HSE06 on r²SCAN geometries predicts that a Zn atom (bonded to 4 O; 3.44 Å from the defect) at interstitial H (charge -1; as H on metal; nearest metals Zn at 1.6 Å, Zn at 1.7 Å, Zn at 2.7 Å, Zn at 2.7 Å and Zn at 2.8 Å) in amorphous oxide of In and Zn in the atomic ratio 1:5 (remark: such values missed their lab check; a learned potential made the glass; usually not the lowest form at this charge) has a quadrupole coupling C_Q of ⁶⁷Zn of 26.8 MHz.
LAK on r²SCAN geometries gives a Zn atom (bonded to 3 O; to 4 O without the defect; 3.68 Å from the defect) at interstitial H (charge -1; as a hydroxyl; nearest metals Zn at 2.4 Å, In at 2.5 Å, Zn at 2.6 Å, In at 2.6 Å and Zn at 2.8 Å) in amorphous oxide of In and Zn in the atomic ratio 1:3 (remark: such values missed their lab check; a learned potential made the glass; metals trap two of the electrons, and in HSE06 such forms are almost never as stable as charge +1; includes a lasting rearrangement of the glass) a quadrupole coupling C_Q of ⁶⁷Zn of 10.1 MHz.